Calculated properties

According to r2SCAN+SOC, B2 AuMg (+2.25% biaxial strain in the (001) plane) has an electronic density of states near the Fermi level (within about 0.2 eV) of 0.276 states/eV per atom, a Fermi-surface average of vF of 13.40 10⁵ m/s, a strain energy Es of 2.028 meV per atom and an average in-plane stress (σxx + σyy)/2 (tensile > 0) of 1.480 GPa.

At the HSE06 level, tetragonal Cs2ThBr5I (I4mm) (-1.6% uniaxial strain along [100]) shows a theoretical Eg^dir of 4.855 eV, a strain energy Es of 0.386 meV per atom and a uniaxial stress (+ tensile, − compressive) of -0.189 GPa.